Crystal	Space group	Functional	Result
Bi2CoO6	P42/mnm	r2SCAN+U	shortest Co–O distance 2.05 angstrom; shortest Bi–O distance 2.11 angstrom
MgCu<sub>2</sub>Ga	P6<sub>3</sub>/mmc	r2SCAN meta-GGA	ħω_p (intraband, unscreened) 7.22 eV; lowest bare plasma energy over all polarisations 5.59 eV; lowest-energy plasmon 13.94 eV; plasmonic figure of merit −ε′/ε″ at 633 nm 0.13; solar energy absorption of an opaque layer 30 %; luminous transmittance of a 10 nm thick film 19 %
LaRhSi3	I4mm	r2SCAN meta-GGA	σ<sub>abs</sub>/V for a small spherical nanoparticle in water at λ = 400–700 nm 13 μm²/μm³; σ<sub>abs</sub>/V for a small spherical nanoparticle in water at λ = 700–1350 nm 4.8 μm²/μm³
YPd<sub>2</sub>Au	P4/mmm	r2SCAN meta-GGA	average Bader volume of Y 13.2 Å³; average Bader volume of Pd 18.5 Å³; average Bader volume of Au 21.1 Å³
Au<sub>5</sub>ZnSn	P4/mmm	r2SCAN meta-GGA	Au 5d PDOS per atom integrated over occupied states 9.8; Au 5d-band center vs. E<sub>F</sub> (occupied states) -4.45 eV; Zn 3d PDOS per atom integrated over occupied states 10; Zn 3d-band center vs. E<sub>F</sub> (occupied states) -7.71 eV; Sn 5s PDOS per atom integrated over occupied states 1.7; Sn 5s-band center vs. E<sub>F</sub> (occupied states) -7.24 eV
Mg<sub>2</sub>InBi<sub>2</sub>	P4/mbm	r2SCAN+rVV10	ε″ (interband, 0.5 eV) 51; ε″ (interband, 0.75 eV) 27; ε″ (interband, 1 eV) 31; ε″ (interband, 1.25 eV) 32; ε″ (interband, 1.5 eV) 35; ε″ (interband, 2 eV) 39
BaAg<sub>6</sub>Ge<sub>2</sub>	P4/mmm	r2SCAN meta-GGA	average Bader volume of Ba 25.7 Å³; average Bader volume of Ag 19.2 Å³; average Bader volume of Ge 22.1 Å³
CsScP<sub>2</sub>Se<sub>4</sub>S<sub>3</sub>	C2	r2SCAN+rVV10	average Cs Bader charge 0.85 e; average Sc Bader charge 1.82 e; average P Bader charge 0.99 e; average Se Bader charge -0.56 e; average S Bader charge -0.80 e
K<sub>2</sub>Tl<sub>2</sub>OsO<sub>6</sub>	C2/m	r2SCAN meta-GGA	mean atomic volume 18.6 A^3/atom
C<sub>32</sub>H<sub>37</sub>BrO<sub>5</sub>	P1	HSE06 hybrid DFT	theoretical VBM–CBM gap 3.82 eV
V<sub>2</sub>Rh<sub>3</sub>Zn	P4/mmm	r2SCAN meta-GGA	average V Bader charge 1.16 e; average Rh Bader charge -0.89 e; average Zn Bader charge 0.36 e
NaSmMgCl<sub>6</sub>	P-31c	r2SCAN+rVV10	mean atomic volume 25.6 A^3/atom